Compound  Symmetry  Case  Method  Result
(001) SrRbCl3 surface  Pnma  15.2 Å thick film  HISS  calculated energy gap 6.65 eV
(100) inverse perovskite Ba3GeO surface  Pnma  15.1 Å thick film  SOGGA  ionization potential (IP) 1.72 eV
9R-RuBaO3  R-3m  -  DFT (PBEsol)  calculated energy gap 0.00 eV
AlFrGe  P4/nmm  -  DFT (r2SCAN)  density of electronic states g(E) within roughly 0.2 eV on either side of the Fermi level 0.105 states/eV per atom